Simulation summary

interstitial O near the interface of HfO2/SiO2 on Si(110), 0.7 Å into the amorphous SiO2 from interface 1, the upper (110) face of Si against SiO2, bonded to 2 Si at charge 0, bonded to 2 Si at charge -2
functional: HSE06 hybrid DFT
remark: one site in one model; one charge is only metastable; its rebonding leaves an atom further out short of a bond; the defect moves or rebonds away from this site; its depth differs with its charge; this method missed its lab check
transition level above valence band of Si (0/-1): 4.05 eV
transition level below conduction band of Si (0/-1): -2.92 eV
transition level above valence band of amorphous SiO2 (0/-1): 7.61 eV
transition level below conduction band of amorphous SiO2 (0/-1): -0.14 eV
transition level above valence band of amorphous HfO2 (0/-1): 6.90 eV
transition level below conduction band of amorphous HfO2 (0/-1): -1.35 eV

substitutional Pt_Si near the interface of SiO2 with an Si(001) substrate, at a depth of 3.6 Å in the Si from interface 1
functional: r2SCAN meta-GGA
remark: one site in one model; one charge is only metastable
transition level above valence band of Si (+2/+1): -0.30 eV
transition level above valence band of Si (+1/0): -0.13 eV
transition level above valence band of Si (-1/-2): 1.05 eV